{"formula": "Pt(111) with a terrace O coverage of 0.9 nm⁻²", "case": "etch step *Pt + *O → PtO(g) (the Pt is an adatom, and takes O from the terrace), cell area 1.07 nm²", "xc": "r²SCAN+rVV10", "remark": "not checked against measurements; its electronic state is in doubt; the product is barely a minimum", "reverse barrier (from the adsorbed products) [eV]": 0.02}
{"formula": "gas-phase reaction TaMeCl4 → TaMeCl3 + Cl", "xc": "ωB97M(2)//PBE0-D3(BJ)", "bond dissociation enthalpy at 298 K [kJ/mol]": 374.9}
{"formula": "clean ruthenium (0001) surface", "case": "reaction N2H4 → NH2* + NH2* (dissociative adsorption), surface supercell of 1.01 nm²", "xc": "r²SCAN+rVV10", "remark": "not checked against measurements", "adsorption energy before reaction (negative if bound) [eV]": -1.89, "reaction energy (from the separated reactants to the product) [eV]": -3.60}
{"formula": "isolated system of one neutral arsenic atom and one neutral cesium atom", "case": "lowest electronic state found, head-on collision, vs. center-of-mass energy", "xc": "scalar-relativistic ωB97M-V", "remark": "not checked against measurements", "distance of closest approach (at 1 eV) [Å]": 2.264, "distance of closest approach (at 3 eV) [Å]": 2.060, "distance of closest approach (at 10 eV) [Å]": 1.789, "distance of closest approach (at 30 eV) [Å]": 1.516, "distance of closest approach (at 100 eV) [Å]": 1.200, "distance of closest approach (at 300 eV) [Å]": 0.925}
{"formula": "bare m-HfO₂(-111) surface", "case": "ordered monolayer of the carboxylic acid C5H10O2 (R-COOH → RCOO* + H*, R = butyl, H* on a surface anion), areal density 2.29 nm⁻², 1-molecule supercell", "xc": "optB88-vdW on rev-vdW-DF2 geometries", "remark": "not checked against measurements", "reaction energy per molecule (from the uncoated surface and the gas, negative if favourable) [eV]": -3.14}
{"formula": "Au substituting for Si at the Σ19 (331)[1-10] symmetric tilt grain boundary in diamond-cubic Si", "case": "substituting for Si 2.2 Å from the boundary plane, charge 0, one solute atom per 0.97 nm²", "xc": "r²SCAN", "remark": "not checked against measurements", "segregation energy from a substitutional site in bulk Si (negative if bound) [eV]": -0.44}
{"formula": "sinoite (disilicon dinitride oxide)", "case": "O vacancy (V_O), net spin moment: 1 μB for charge -1, 0 μB for charge -2", "xc": "DD-r²SCAN", "remark": "a lower electronic state was found; such values missed their lab check", "relaxation energy (charge -1, from the geometry of charge -2) [eV]": 1.77, "Huang Rhys factor (charge -1, from the geometry of charge -2)": 34, "effective phonon energy (charge -1, along the -1/-2 configuration coordinate) [meV]": 47, "relaxation energy (charge -2, from the geometry of charge -1) [eV]": 1.21, "Huang Rhys factor (charge -2, from the geometry of charge -1)": 23, "effective phonon energy (charge -2, along the -1/-2 configuration coordinate) [meV]": 46}
{"formula": "a-InGaZnO₄ cooled at a rate of 3 × 10¹² K/s", "case": "In atom (bonded to 6 O at 2.14 to 2.35 Å), quenched sample no. 4, free of defects", "xc": "r²SCAN", "remark": "such values missed their lab check, which had only other elements; a learned potential made the glass", "quadrupole coupling C_Q of ¹¹⁵In [MHz]": 155, "field-gradient asymmetry η": 0.80}
{"formula": "bulk HfF₄ crystal", "sg": "C2/c", "case": "etch reaction HfF4(s) + HNMe2(g) → HfF3(NMe2)(g) + HF(g)", "xc": "r²SCAN+rVV10", "overall reaction energy per atom removed [eV]": 3.83}
{"formula": "bare Mo(110)", "case": "surface Mo atom (bonded to 10 Mo, and to Cl and Hf of the adsorbate; 0.1 Å above the adsorbate-free surface's top heavy atom; one of 3 alike) beside the adsorbed product of the step HfCl4 → HfCl3* + Cl*, coverage 0.89 per nm²", "xc": "r²SCAN ΔSCF on r²SCAN+rVV10 geometries", "remark": "its lab check passed, but had no case like this; the product may have lower forms", "core-level Mo 3d5/2 binding energy (from the Fermi level, calibrated to one measured line) [eV]": 227.77, "core-level Mo 3d5/2 binding-energy shift (relative to the substrate's own line) [eV]": -0.12, "initial-state part of the Mo 3d5/2 shift (relative to the substrate's own line) [eV]": -0.01, "final-state (screening) part of the Mo 3d5/2 shift (relative to the substrate's own line) [eV]": -0.11}
{"formula": "Al diffusion along the symmetrical [1-10] tilt boundary (Σ = 3, (111) boundary plane) in face-centred cubic Cu", "xc": "GGA-PBEsol", "remark": "the same calculation in r2SCAN missed its lab check", "energy of the substitutional Al above the most stable state of Al there [eV]": 0.00, "energy of the pair of substitutional Al and a vacancy on Cu sites above the most stable state of Al there [eV]": 1.20}
{"formula": "gaseous SiH3(NiPr2)⁺", "case": "doublet, cation of: (diisopropylamino)silane (DIPAS)", "xc": "ωB97X-D3(BJ)", "zero-point energy [eV]": 6.038}